Relaxed structures from a DFT study of Cu on In's site at the In core of the 90° Shockley partial in InP (F-43m)

They can include metastable forms and reference structures, such as a clean host or a free molecule. Learned potentials proposed many of the starting structures, and made any amorphous part.

The defect in the dipole's cell (CuIn287P288, charge -2), relaxed in r2SCAN:
576
Lattice="20.4103 -20.5032 0.021 22.9027 20.5032 -0.0398 0 0 16.707" pbc="T T T"
P 11.418 -10.663 0.022
P 21.137 -7.261 0.002
P 28.303 -7.271 0.001
In 8.954 -6.353 0.015
In 23.548 -6.398 -0.001
In 30.704 -6.442 0.022
P 30.78 -3.87 0.009
P 37.692 -3.935 -0.002
P 8.857 -3.803 0.013
P 23.694 -3.836 -0.005
In 3.967 -2.973 0.005
In 18.926 -2.973 -0.005
In 1.114 0.427 0.001
In 8.204 0.42 0.029
P 36.877 2.937 -0.007
P 22.061 2.992 -0.015
In 17.255 3.86 -0.014
In 24.473 3.864 -0.014
P 17.421 6.42 -0.011
P 24.595 6.42 -0.007
P 31.883 6.363 0.039
In 19.795 7.263 -0.01
In 27.012 7.267 -0.001
In 34.306 7.258 -0.007
P 12.648 9.758 -0.021
P 19.835 9.822 0.001
P 27.052 9.828 -0.006
In 15.032 10.606 0.021
In 22.224 10.686 -0.011
In 29.47 10.691 0.007
P 22.181 13.247 -0.016
P 29.442 13.252 -0.015
In 17.386 14.014 -0.006
In 24.584 14.105 -0.022
In 19.636 17.49 -0.032
P 3.537 -0.437 0.062
In 31.863 3.783 0.113
P 15.004 13.164 0.086
In 14.574 0.716 0.172
In 33.182 -3.094 0.287
P 33.931 -0.619 0.901
In 12.087 0.614 1.451
P 36.004 -0.631 1.743
P 12.757 -3.707 1.927
In 12.677 -6.28 2.029
In 15.281 -2.893 2.049
P 30.051 -0.499 2.006
In 25.383 0.447 1.99
In 40.848 0.448 2.039
P 11.431 3.051 1.99
In 6.78 3.891 2.015
In 13.822 3.918 1.95
In 9.088 7.26 2.006
In 23.224 17.511 2.048
P 22.84 20.058 2.045
P 17.624 -17.506 2.089
In 20.039 -16.648 2.093
P 19.914 -14.093 2.092
P 27.091 -14.063 2.063
In 15.031 -13.261 2.098
In 22.326 -13.243 2.089
P 15.037 -10.682 2.093
P 22.287 -10.685 2.087
P 29.451 -10.692 2.073
In 31.867 -9.924 2.074
In 10.216 -9.752 2.115
In 17.466 -9.817 2.094
In 24.69 -9.825 2.086
P 31.843 -7.375 2.091
P 17.517 -7.252 2.098
P 24.721 -7.267 2.085
P 10.234 -7.169 2.102
In 19.945 -6.398 2.091
In 27.122 -6.427 2.084
P 27.226 -3.865 2.076
P 5.225 -3.811 2.105
P 20.098 -3.84 2.095
In 36.512 -3.148 2.101
In 22.521 -2.963 2.079
In 29.623 -3.044 2.094
In 7.652 -2.903 2.138
P 15.895 -0.412 2.098
P 22.946 -0.424 2.056
In 4.794 0.434 2.127
In 18.27 0.434 2.108
P 4.403 2.98 2.067
P 18.481 2.987 2.065
P 25.705 2.995 2.061
In 35.543 3.724 2.08
In 20.868 3.85 2.075
In 28.156 3.826 2.072
P 35.507 6.321 2.069
P 20.995 6.409 2.08
P 28.241 6.394 2.081
P 13.828 6.467 2.062
In 16.229 7.24 2.073
In 30.673 7.245 2.131
In 23.39 7.275 2.082
P 16.239 9.797 2.11
P 23.433 9.838 2.081
P 30.706 9.826 2.096
In 18.624 10.649 2.089
In 25.841 10.698 2.081
P 18.583 13.208 2.093
P 25.812 13.261 2.071
In 20.966 14.08 2.075
In 28.228 14.134 2.076
P 20.836 16.64 2.057
In 34.223 -6.553 2.219
P 7.244 -0.369 2.248
P 33.032 2.885 2.25
P 34.165 -4.008 2.408
In 32.353 0.414 2.651
P 12.326 -0.407 3.855
In 28.83 0.428 4.039
In 37.084 0.425 3.992
In 11.657 -2.863 4.09
P 26.446 -0.438 4.129
P 39.563 -0.438 4.056
In 1.138 0.434 4.149
P 14.905 2.989 4.099
P 36.848 2.971 4.149
P 7.882 3.108 4.138
In 39.289 3.84 4.13
In 10.285 3.933 4.083
P 10.256 6.479 4.116
In 12.662 7.269 4.15
P 24.438 16.65 4.142
In 19.635 17.522 4.133
P 21.231 -17.517 4.179
In 23.639 -16.662 4.179
P 16.276 -14.103 4.18
P 23.51 -14.107 4.177
In 25.912 -13.258 4.166
In 18.7 -13.244 4.178
P 11.422 -10.674 4.195
P 18.677 -10.684 4.177
P 25.856 -10.702 4.173
In 28.258 -9.883 4.164
In 13.836 -9.757 4.172
In 21.094 -9.83 4.175
P 21.14 -7.271 4.174
P 28.249 -7.336 4.173
P 13.862 -7.176 4.151
In 30.663 -6.605 4.184
In 23.545 -6.402 4.171
In 16.313 -6.349 4.181
In 9.034 -6.224 4.193
P 30.641 -4.076 4.166
P 37.701 -3.908 4.204
P 16.43 -3.789 4.183
P 23.686 -3.845 4.166
P 9.07 -3.622 4.198
In 3.941 -2.985 4.183
In 18.898 -2.957 4.177
In 26.09 -2.986 4.161
P 3.54 -0.443 4.171
P 19.363 -0.43 4.234
In 14.723 0.423 4.188
In 21.788 0.441 4.176
P 29.355 2.949 4.183
P 22.077 2.992 4.159
In 17.296 3.821 4.155
In 24.491 3.856 4.153
P 17.398 6.386 4.174
P 24.612 6.42 4.163
P 31.879 6.355 4.243
In 19.788 7.239 4.169
In 34.309 7.243 4.164
In 27.028 7.282 4.166
P 12.637 9.818 4.172
P 19.823 9.801 4.175
P 27.079 9.852 4.164
In 15.047 10.597 4.205
In 22.214 10.672 4.17
In 29.5 10.739 4.175
P 22.173 13.233 4.163
P 29.511 13.319 4.158
In 17.389 14.034 4.187
In 24.574 14.094 4.157
In 31.847 3.775 4.332
P 15.023 13.145 4.263
In 8.375 0.592 4.378
In 32.927 -3.131 4.487
P 32.254 -0.639 5.127
In 10.86 0.596 5.658
P 30.176 -0.633 5.949
P 36.121 -0.504 6.137
In 40.819 0.432 6.146
In 29.584 -3.13 6.239
In 25.356 0.462 6.247
P 11.427 3.047 6.17
In 20.877 3.837 6.249
In 13.826 3.851 6.222
In 28.122 3.857 6.245
P 13.827 6.412 6.238
In 9.076 7.266 6.219
P 25.803 13.244 6.243
In 20.967 14.089 6.248
In 28.217 14.111 6.24
P 20.832 16.651 6.225
In 23.221 17.523 6.227
P 22.849 20.074 6.192
P 17.601 -17.517 6.261
In 20.024 -16.661 6.266
P 19.904 -14.103 6.269
P 27.084 -14.067 6.273
In 22.318 -13.253 6.267
In 15.073 -13.217 6.268
P 15.053 -10.651 6.256
P 22.278 -10.693 6.267
P 29.449 -10.685 6.26
In 31.858 -9.893 6.289
In 10.218 -9.757 6.282
In 17.481 -9.805 6.264
In 24.681 -9.833 6.258
P 24.707 -7.277 6.262
P 31.842 -7.346 6.3
P 10.233 -7.173 6.279
P 17.529 -7.247 6.256
In 27.111 -6.455 6.264
In 19.954 -6.398 6.261
In 12.675 -6.286 6.266
P 27.191 -3.898 6.261
P 5.204 -3.84 6.263
P 20.104 -3.845 6.255
P 12.746 -3.708 6.272
In 36.504 -3.055 6.276
In 22.526 -2.972 6.257
In 7.619 -2.911 6.264
In 15.254 -2.895 6.299
P 6.997 -0.427 6.313
P 22.953 -0.434 6.263
In 4.63 0.426 6.296
In 18.118 0.437 6.309
P 4.386 2.984 6.256
P 18.476 2.981 6.255
P 25.685 3.007 6.253
In 35.636 3.846 6.279
In 6.769 3.884 6.255
P 20.993 6.4 6.258
P 28.231 6.417 6.263
P 35.556 6.407 6.254
In 16.223 7.229 6.27
In 23.393 7.264 6.251
In 30.66 7.271 6.307
P 16.236 9.786 6.296
P 23.431 9.826 6.255
P 30.701 9.844 6.27
In 18.626 10.636 6.265
In 25.84 10.683 6.252
P 18.59 13.194 6.266
In 34.234 -6.542 6.367
P 15.659 -0.364 6.416
P 33.217 2.94 6.432
P 34.189 -3.993 6.485
In 33.842 0.462 6.822
P 10.58 -0.424 8.037
In 29.126 0.435 8.192
In 37.358 0.403 8.17
In 25.904 -13.207 8.349
P 25.874 -10.654 8.349
In 28.283 -9.83 8.349
P 13.896 -7.223 8.33
P 23.694 -3.837 8.348
In 26.101 -2.961 8.342
In 11.278 -2.885 8.266
P 39.744 -0.455 8.28
P 19.361 -0.447 8.348
P 26.643 -0.431 8.26
In 21.76 0.445 8.33
P 36.877 2.937 8.346
P 7.937 2.985 8.324
P 22.063 2.994 8.347
P 29.389 2.978 8.311
In 10.31 3.888 8.288
In 24.476 3.864 8.341
In 39.293 3.854 8.324
P 10.254 6.439 8.302
P 24.595 6.421 8.348
In 12.665 7.225 8.345
In 34.306 7.258 8.347
P 12.645 9.778 8.341
P 27.052 9.829 8.348
In 22.228 10.688 8.345
P 22.182 13.249 8.338
P 29.442 13.253 8.339
In 24.585 14.106 8.332
P 24.455 16.663 8.314
In 19.636 17.49 8.322
P 21.221 -17.52 8.357
In 23.625 -16.66 8.364
P 16.28 -14.089 8.361
P 23.514 -14.1 8.357
In 18.704 -13.235 8.36
P 11.418 -10.662 8.376
P 18.675 -10.674 8.357
In 13.845 -9.789 8.353
In 21.093 -9.822 8.355
P 21.138 -7.262 8.355
P 28.302 -7.27 8.354
In 8.954 -6.354 8.37
In 16.336 -6.378 8.351
In 23.548 -6.399 8.353
In 30.704 -6.443 8.379
P 30.78 -3.871 8.363
P 37.691 -3.935 8.352
P 8.855 -3.802 8.369
P 16.481 -3.828 8.352
In 3.966 -2.973 8.36
In 18.927 -2.976 8.351
P 3.534 -0.436 8.42
In 1.112 0.428 8.355
In 8.189 0.412 8.391
P 14.985 3.117 8.351
In 17.363 3.888 8.357
P 17.432 6.438 8.362
P 31.883 6.363 8.392
In 19.817 7.272 8.352
In 27.013 7.267 8.354
P 19.837 9.828 8.358
In 15.038 10.608 8.39
In 29.47 10.691 8.361
P 15.003 13.165 8.441
In 17.387 14.015 8.351
In 31.863 3.783 8.466
In 33.182 -3.094 8.641
In 14.54 0.605 8.553
P 33.931 -0.619 9.255
In 12.054 0.615 9.839
P 36.004 -0.631 10.096
P 12.755 -3.705 10.289
In 25.383 0.447 10.344
P 17.624 -17.506 10.442
In 20.039 -16.648 10.447
P 19.914 -14.093 10.445
P 27.089 -14.061 10.42
In 22.326 -13.243 10.445
P 15.037 -10.683 10.447
P 22.287 -10.685 10.441
P 29.45 -10.689 10.431
In 17.466 -9.817 10.448
In 24.69 -9.825 10.442
P 31.844 -7.376 10.447
P 24.721 -7.267 10.439
In 19.945 -6.399 10.445
In 27.122 -6.427 10.439
In 12.676 -6.277 10.385
P 27.226 -3.865 10.429
In 22.521 -2.963 10.433
In 29.623 -3.043 10.447
In 15.279 -2.889 10.42
P 30.051 -0.499 10.359
P 22.946 -0.424 10.412
In 40.848 0.448 10.392
P 4.402 2.98 10.425
P 25.705 2.995 10.417
P 11.429 3.052 10.379
In 35.543 3.724 10.433
In 20.869 3.85 10.442
In 28.156 3.826 10.426
In 6.779 3.893 10.399
P 35.507 6.321 10.422
P 20.996 6.409 10.444
P 28.242 6.394 10.435
In 9.085 7.264 10.4
In 23.39 7.276 10.439
P 23.433 9.838 10.437
P 30.706 9.826 10.449
In 25.841 10.699 10.435
P 18.582 13.207 10.448
P 25.812 13.261 10.425
In 20.966 14.08 10.43
In 28.229 14.134 10.431
P 20.836 16.64 10.411
In 23.224 17.511 10.403
P 22.84 20.058 10.399
In 15.031 -13.261 10.451
In 31.867 -9.925 10.454
In 10.216 -9.752 10.469
P 17.518 -7.253 10.452
P 10.234 -7.169 10.456
P 5.224 -3.81 10.459
P 20.099 -3.841 10.45
In 36.512 -3.148 10.456
In 7.65 -2.899 10.496
P 15.89 -0.41 10.492
In 4.796 0.434 10.485
In 18.263 0.44 10.461
P 18.482 2.991 10.457
In 13.824 3.906 10.489
P 13.828 6.458 10.453
In 16.227 7.237 10.464
In 30.673 7.245 10.485
P 16.239 9.795 10.473
In 18.623 10.648 10.451
In 34.223 -6.554 10.577
P 7.246 -0.365 10.615
P 33.032 2.885 10.604
P 34.165 -4.009 10.761
In 32.352 0.414 11.004
P 12.33 -0.397 12.226
In 37.084 0.426 12.345
In 11.652 -2.844 12.45
P 39.563 -0.438 12.409
In 28.829 0.428 12.392
P 21.23 -17.518 12.533
In 23.638 -16.663 12.537
P 16.276 -14.103 12.533
P 23.511 -14.107 12.532
In 25.914 -13.259 12.528
In 18.7 -13.245 12.532
P 11.422 -10.674 12.548
P 18.677 -10.685 12.531
P 25.857 -10.703 12.527
In 28.26 -9.884 12.525
In 13.836 -9.756 12.526
In 21.094 -9.83 12.53
P 21.14 -7.271 12.528
P 28.249 -7.336 12.527
P 13.862 -7.176 12.505
In 30.663 -6.604 12.54
In 23.546 -6.402 12.525
In 16.313 -6.35 12.536
In 9.034 -6.221 12.547
P 30.641 -4.075 12.519
P 16.432 -3.792 12.543
P 23.686 -3.845 12.52
In 3.941 -2.985 12.538
In 18.896 -2.952 12.531
In 26.09 -2.986 12.515
P 3.541 -0.444 12.527
P 26.446 -0.438 12.483
In 1.139 0.434 12.504
In 21.78 0.441 12.53
P 29.355 2.949 12.537
P 22.076 2.991 12.522
P 36.848 2.971 12.502
P 7.904 3.109 12.498
In 17.193 3.799 12.531
In 39.289 3.84 12.484
In 10.327 3.917 12.543
In 24.489 3.856 12.509
P 17.388 6.371 12.548
P 24.612 6.42 12.519
P 10.278 6.472 12.476
In 19.767 7.231 12.531
In 34.309 7.243 12.517
In 27.027 7.282 12.52
P 12.642 9.795 12.533
P 19.821 9.795 12.532
P 27.079 9.852 12.518
In 22.21 10.669 12.525
In 29.5 10.74 12.528
P 22.172 13.231 12.517
P 29.511 13.32 12.512
In 17.389 14.033 12.544
In 24.573 14.093 12.511
P 24.438 16.649 12.495
In 19.635 17.522 12.487
P 37.702 -3.909 12.558
P 9.07 -3.621 12.553
P 19.357 -0.426 12.588
In 14.711 0.529 12.56
P 31.879 6.354 12.597
In 12.704 7.231 12.608
In 15.042 10.593 12.575
P 15.024 13.142 12.618
In 8.418 0.591 12.742
P 14.795 3.069 12.668
In 31.847 3.775 12.686
In 32.927 -3.131 12.841
P 32.254 -0.638 13.48
In 10.909 0.703 14.033
P 30.175 -0.633 14.303
P 36.121 -0.504 14.491
In 40.82 0.432 14.5
P 11.658 3.089 14.513
P 22.849 20.073 14.546
P 17.6 -17.517 14.615
In 20.023 -16.661 14.62
P 19.904 -14.103 14.623
P 27.091 -14.071 14.627
In 22.318 -13.253 14.621
In 15.073 -13.217 14.622
P 15.053 -10.652 14.61
P 22.279 -10.693 14.62
P 29.454 -10.69 14.614
In 31.865 -9.896 14.641
In 10.218 -9.756 14.635
In 17.481 -9.807 14.617
In 24.682 -9.834 14.612
P 24.707 -7.277 14.616
P 10.234 -7.173 14.632
P 17.53 -7.249 14.61
In 27.111 -6.455 14.618
In 19.954 -6.397 14.615
In 12.675 -6.282 14.618
P 27.191 -3.898 14.615
P 5.204 -3.84 14.616
P 20.105 -3.844 14.608
P 12.746 -3.706 14.624
In 29.584 -3.13 14.592
In 36.504 -3.055 14.629
In 22.525 -2.972 14.61
In 7.619 -2.907 14.618
In 15.25 -2.875 14.649
P 22.952 -0.435 14.615
In 4.641 0.426 14.647
In 25.354 0.462 14.6
P 4.389 2.983 14.61
P 18.453 2.988 14.609
P 25.686 3.006 14.607
In 20.849 3.833 14.603
In 35.636 3.846 14.632
In 6.776 3.876 14.607
Cu 13.81 3.872 14.568
In 28.122 3.856 14.598
P 13.825 6.165 14.591
P 20.99 6.396 14.611
P 28.231 6.417 14.616
P 35.556 6.407 14.608
In 16.123 7.181 14.625
In 9.092 7.255 14.574
In 23.386 7.261 14.605
P 23.43 9.824 14.609
P 30.702 9.844 14.624
In 18.61 10.624 14.619
In 25.838 10.682 14.606
P 18.589 13.186 14.619
P 25.802 13.243 14.597
In 20.964 14.086 14.602
In 28.217 14.112 14.594
P 20.832 16.649 14.579
In 23.221 17.522 14.58
P 31.843 -7.346 14.653
In 34.234 -6.542 14.72
P 7.007 -0.425 14.664
In 18.1 0.451 14.659
In 30.66 7.271 14.66
P 16.23 9.757 14.651
P 34.189 -3.992 14.838
P 15.647 -0.355 14.764
P 33.217 2.94 14.785
In 33.841 0.462 15.176
P 10.59 -0.419 16.377
In 29.126 0.435 16.545
In 37.359 0.403 16.524
P 14.872 3.199 16.486
In 10.368 3.854 16.534
In 11.276 -2.876 16.611
P 39.744 -0.455 16.633
P 26.642 -0.432 16.613
P 10.275 6.418 16.647
In 12.703 7.191 16.593
P 21.22 -17.521 16.71
In 23.624 -16.661 16.713
P 16.28 -14.089 16.715
P 23.515 -14.1 16.709
In 18.704 -13.235 16.713
In 25.907 -13.21 16.696
P 18.675 -10.674 16.711
P 25.875 -10.656 16.702
In 13.845 -9.789 16.706
In 21.093 -9.822 16.708
In 28.286 -9.832 16.696
P 13.896 -7.223 16.681
In 16.336 -6.379 16.703
P 16.483 -3.83 16.694
In 26.101 -2.961 16.696
P 19.357 -0.444 16.695
In 21.756 0.445 16.682
P 7.965 2.99 16.668
P 29.39 2.977 16.665
In 39.293 3.855 16.677
P 24.455 16.662 16.668
